DFT-PBEsol gives ZrIrSb (space group F-43m) a bulk modulus of 165 GPa.
SevenNet-l3i5 (machine-learned potential) predicts that Rh$_2$Cu$_3$Al$_3$ (space group P-62m, no. 189) has a bulk modulus of 134 GPa.
HISS gives Mg$_5$PdSn (space group P4/mmm, no. 123) a bulk modulus of 54 GPa.
DFT-HSE06 predicts that MoRu$_3$Al$_2$ (space group P4/mmm, no. 123) has a bulk modulus of 246 GPa.
PET-OMat-S (machine-learned potential) gives MnCo2AuN (space group P4/mmm) a bulk modulus of 170 GPa.
PET-OMat-S (machine-learned potential) gives Mn$_2$FeSn (space group F-43m, no. 216) a bulk modulus of 115 GPa.
DFT-PBEsol gives Co$_2$PtPdSi$_2$ (space group P4mm, no. 99) a bulk modulus of 229 GPa.
DFT-r2SCAN predicts that Sn$_6$S$_3$Te$_2$Se (space group Cm, no. 8) has a bulk modulus of 27 GPa.